{"formula": "AlCoSi", "sg": "F-43m, #216", "xc": "r2SCAN meta-GGA", "shear modulus μ [GPa]": 60.7, "Young's modulus E [GPa]": 162}
{"formula": "Cu8Y3Ca5O16", "sg": "P4/mmm, #123", "xc": "r2SCAN meta-GGA", "shear modulus μ [GPa]": 65, "Young's modulus E [GPa]": 169}
{"formula": "WZrO4", "sg": "R-3m, #166", "xc": "r2SCAN+U", "shear modulus μ [GPa]": 149, "Young's modulus E [GPa]": 379}
{"formula": "CaNaN4", "sg": "P4/mmm, #123", "xc": "DFT (PBEsol)", "shear modulus μ [GPa]": 32, "Young's modulus E [GPa]": 81}